We ran PBEsol ΔSCF on r²SCAN+rVV10 geometries on an Al atom (bonded to 2 C and Cl, and to O of the surface) of intact adsorbed AlMe2Cl on hydroxyl-free, siloxane-reconstructed α-quartz SiO₂(0001) surface (areal coverage of 0.70 per square nanometer) (remark: not checked against measurements) and found that its chemical shift of the aluminum 2p3/2 binding energy relative to aluminum bound to 2 C and Cl in vapour-phase dimethylaluminium chloride is -1.48 eV. When an O atom (bonded to 4 In; to 3 In without the defect; 3.74 Å from the defect) at interstitial H (charge +1; as a hydroxyl; nearest metals In at 2.4 Å, In at 2.6 Å, In at 2.7 Å, In at 2.9 Å and In at 3.0 Å) in amorphous In2O3 is calculated with r²SCAN (remark: such values missed their lab check; a learned potential made the glass), the ¹⁷O quadrupole coupling C_Q (eQV_zz/h) is -3.81 MHz and the electric field gradient asymmetry parameter is 0.71. When AlCp adsorbed on Al/Ru-terminated RuAl(110) is calculated with optB88-vdW//rev-vdW-DF2 (remark: the same calculation in rev-vdW-DF2 missed its lab check; an adsorbate's ring lies on the surface, and has nearly left its metal), the formation energy (against AlCp(g)) is -2.81 eV and the formation energy referenced to solid Al and gas-phase CH₄ and H₂ is 3.77 eV. When substitutional nitrogen (N_O) with additional hydrogen near the a-SiO₂/a-InGaZnO₄ heterointerface (d_int = 6.3 Å (in a-InGaZnO₄, from interface #2)) is calculated with r²SCAN (remark: one site in one model; the glass itself may hold the carrier; the passivant doesn't stay bonded at the defect; includes a wider rearrangement of the stack; an unsure charge correction; the same calculation in HSE06 missed its lab check), the trap energy ET − EV for the +6/+2 transition, with respect to the a-InGaZnO₄ valence band is 1.00 eV. When the point defect Pt_Al in AlN (charge -2, spin 1/2, about C1 symmetry, nucleus: Pt with 3 N at 2.06 to 2.18 Å, part of the defect and with the most spin) is calculated with DD-PBE0 on HSE06 geometries (remark: transition-metal guests' couplings missed their lab check; much of the isotropic part may be the PAW potential's error; the orbital term is left out, and may be large), the isotropic hyperfine interaction a_iso with platinum-195 is -882 MHz. When the point defect O_As in Al₂SbAs in P-4m2, tetragonal (chemically ordered alloy) is calculated with HSE06 (remark: this method missed its lab check), the maximum stable charge state is 1 e and the lowest stable charge state q is -1 e. We ran r²SCAN on an O atom (bonded to 1 In and 3 Zn; 3.40 Å from the defect) at interstitial H (charge -1; as a hydroxyl; nearest metals Zn at 2.2 Å, Zn at 2.5 Å, Zn at 2.6 Å, In at 2.8 Å and In at 2.9 Å) in In-Zn-O in the amorphous phase (In:Zn at. ratio 1:2) (remark: such values missed their lab check; a learned potential made the glass; it may ionize in a larger cell; metals trap two of the electrons, and in HSE06 such forms are almost never as stable as charge +1) and found that its ¹⁷O quadrupole coupling C_Q (eQV_zz/h) is 1.80 MHz and its electric field gradient asymmetry parameter is 0.87. When interstitial H (charge 0; as H on metal; nearest metals Ga at 1.8 Å, Ga at 2.3 Å, Ga at 2.7 Å, Ga at 3.0 Å and Ga at 3.0 Å) in amorphous Ga2O3 is calculated with HSE06 (remark: not checked against measurements; a learned potential made the glass), the ½[ε(q+1/q) − ε(q/q−1)], positive if this form is never stable, counting only the hydride at -1 is 2.30 eV. We ran HISS on oxygen vacancy near the HfO₂/Ge(001) interface (0.2 Å into the amorphous HfO2 from interface 2, the lower (001) face of Ge against HfO2, at a site bonded to 2 Ge + 1 Hf, Fermi level at the VBM of Ge, against O2 molecules) (remark: one site in one model; not checked against measurements) and found that its defect formation energy in charge state -1 is 4.71 eV and its defect formation energy in charge state -2 is 5.78 eV. When a Si_Hf-Sc_Hf pair in monoclinic HfO₂ (charge 0, spin 1/2, about C1 symmetry, nucleus: Sc with 6 O at 2.05 to 2.27 Å, part of the defect, 3.04 Å from the atom with the most spin) is calculated with PBEsol on HSE06 geometries (remark: a lower, rearranged state exists), the integrated spin magnetization in the atom's Voronoi volume is 0.003 electrons. When S on C's site next to S on C's site in C in Fd-3m (charge +1, C2h symmetry, atom: the other of the defect's two S, with 3 C and 1 S as neighbours) is calculated with RPBE at r²SCAN's lattice, the largest wavenumber from the one-atom partial Hessian (rest of the lattice frozen) is 792 1/cm. When the reaction of gaseous HfCl₄ with 2 SiH₄(g) to give solid HfSi₂, 2 H₂(g) and 4 HCl(g) is calculated with r²SCAN+rVV10//rev-vdW-DF2 (remark: this method missed its lab check, putting depositions too far uphill), the electronic energy change of the reaction, ΔE is 3.73 eV, the Gibbs free energy change at 200 °C for gaseous reactants and products each at 1 bar is 2.05 eV, the Gibbs free energy change at 300 °C for gaseous reactants and products each at 1 bar is 1.72 eV and the Gibbs free energy change at 400 °C for gaseous reactants and products each at 1 bar is 1.38 eV.